Simulation summary

Task: estimate the r2SCAN result for orthorhombic AmCrS3 (Pnma).
Answer: sizes of spin moments (with spin-orbit coupling, Cr) 2.74 μB, sizes of spin moments (with spin-orbit coupling, Am) 5.84 μB, sizes of spin moments (with spin-orbit coupling, S) 0.12 μB and net spin moment (with spin-orbit coupling) 8.85 μB per formula unit

Task: estimate the r2SCAN result for V6Mn5Ni (Immm).
Answer: net magnetic moment 0.08 μB per atom

Task: estimate the r2SCAN result for La3Pd3Ga8 (Immm).
Answer: reflectance (450 nm) 59 %, reflectance (550 nm) 60 %, reflectance (633 nm) 60 % and reflectance (650 nm) 60 %

Task: estimate the r2SCAN shifted to the HSE06 gap result for monoclinic NpSr2Na3O6 (C2/m).
Answer: refractive index at 589 nm (nearly perpendicular to the ab plane) 1.77, refractive index at 589 nm (at 5° from a) 1.83 and refractive index at 589 nm (along b) 1.84

Task: estimate the r2SCAN result for orthorhombic LiGe3P3 (Pmc2_1).
Answer: nearest neighbours (Ge–P) 2.32 Å and nearest neighbours (Li–P) 2.75 Å

Q: What does r2SCAN give for orthorhombic Zn2Au3La (Cmcm)?
A: The states at Fermi level with spin-orbit coupling is 0.42 per eV per atom.

Q: What does r2SCAN+U shifted to the HSE06 gap give for Ba4NiSbO8 (Cmmm)?
A: The refractive index at 589 nm (along a) is 2.21, the refractive index at 589 nm (along b) is 2.81 and the refractive index at 589 nm (along c) is 2.23.

Q: What does r2SCAN+rVV10 shifted to the HSE06 gap give for rhombohedral NpY3Li4Te8 (R-3m)?
A: The refractive index at 589 nm (across c) is 3.29 and the refractive index at 589 nm (along c) is 2.93.

Task: estimate the r2SCAN result for orthorhombic KSr4B3O9 (Ama2).
Answer: elastic constant (C44) 47.7 GPa, elastic constant (C55) 40.0 GPa and elastic constant (C66) 37.2 GPa

Task: estimate the HSE06 result for orthorhombic NaSb3O4Cl2 (Amm2).
Answer: calculated least direct gap 3.47 eV, calculated band gap with spin-orbit coupling 2.77 eV and calculated least direct gap with spin-orbit coupling 3.43 eV

Task: estimate the r2SCAN result for Ca2CoAgN (P4/mmm) (remark: metallic, and in good metals electrons carry most of the heat).
Answer: bulk over shear modulus 1.77, longitudinal sound speed 5.26 km/s, transverse sound speed 2.98 km/s, mean sound speed 3.32 km/s, Debye temperature 376 K and minimum lattice thermal conductivity 0.90 W/(m K)

Task: estimate the r2SCAN result for tetragonal GaNi3Ca2As4 (P-4m2).
Answer: nearest neighbours (Ni–As) 2.34 Å, nearest neighbours (Ga–As) 2.54 Å and nearest neighbours (Ca–As) 3.13 Å

Q: What does r2SCAN give for rhombohedral AgZrB (R3m)?
A: The states at the Fermi level per eV per atom of its element (Zr 4d) is 0.66, the states at the Fermi level per eV per atom of its element (Ag 4d) is 0.032 and the states at the Fermi level per eV per atom of its element (B 2p) is 0.074.

Task: estimate the r2SCAN result for trigonal Cu2RhY3 (P-3m1).
Answer: colour CIELAB (L*) 71, colour CIELAB (a*) 4, colour CIELAB (b*) 5 and colour CIELAB (C*) 7

Task: estimate the r2SCAN+rVV10 result for RbNaAgP (P21/m).
Answer: formation energy -0.38 eV per atom

Q: What does r2SCAN give for rhombohedral Zn2Au4CuSr (R-3m)?
A: The nearest neighbours (Cu–Au) is 2.59 Å, the nearest neighbours (Au–Zn) is 2.63 Å and the nearest neighbours (Sr–Au) is 3.23 Å.

Task: estimate the r2SCAN result for AgIn2Ga5 (P21/m).
Answer: nearest neighbours (Ag–Ga) 2.56 Å, nearest neighbours (Ga–Ga) 2.63 Å and nearest neighbours (In–Ga) 2.96 Å

Q: What does r2SCAN+rVV10 give for Ba6PN (C2/m)?
A: The mean Bader basin volume (Ba) is 49.4 Å³, the mean Bader basin volume (P) is 45.0 Å³ and the mean Bader basin volume (N) is 20.9 Å³.

Task: estimate the r2SCAN result for tetragonal AuRh2Zr2 (P4/mbm).
Answer: interband ε2 (0.5 eV) 100, interband ε2 (0.75 eV) 57, interband ε2 (1 eV) 38, interband ε2 (1.25 eV) 24, interband ε2 (1.5 eV) 20 and interband ε2 (2 eV) 17

Q: What does r2SCAN+U give for monoclinic ZnMn3P4O14 (P2_1/c)?
A: The other spins edge below the valence band top is 0.27 eV and the other spins edge above the conduction band bottom is 0.09 eV.

Task: estimate the r2SCAN shifted to the HSE06 gap result for NaTaO2 (P63/mmc).
Answer: calculated onset above band gap 0.24 eV, onset of direct absorption at 10 per μm 2.85 eV, direct absorption at 589 nm 0.00 per μm and efficiency of an ideal solar cell 0.5 μm thick by direct absorption 9.9 %

Task: estimate the r2SCAN+rVV10 result for C3H2AgN3O2 (P21/c).
Answer: mean electron effective mass 3.50 electron masses

Task: estimate the r2SCAN+rVV10 result for barićite (Mg3(PO4)2·8H2O).
Answer: shear modulus 33.4 GPa, Young's modulus 82.4 GPa, Poisson ratio 0.24, density 2.33 g/cm³, hydrostatic bulk modulus 47.2 GPa and universal anisotropy index 0.97
Experimentally, it has a density of 2.195 g/cm³ (bobierrite).

Q: What does r2SCAN give for tetragonal InZrSc2O (P4/mmm)?
A: The reflectance (450 nm) is 54 %, the reflectance (550 nm) is 51 %, the reflectance (633 nm) is 56 % and the reflectance (650 nm) is 56 %.